First-principles data

orthorhombic Ni2Si (Pnma), Ar diffusing interstitially, ground state Ar on a Si site with the Si kicked out, highest saddle point for migration along [010], Ar coordinated by 5 Ni and 3 Si, host Ni displaced from lattice sites | r2SCAN | shortest Ar-Ni distance: 2.12 Å | shortest Ar-Si distance: 2.53 Å | distance of Ar from the nearest ideal Ni site (a vacated one): 1.34 Å | length of Ar's hop: 1.85 Å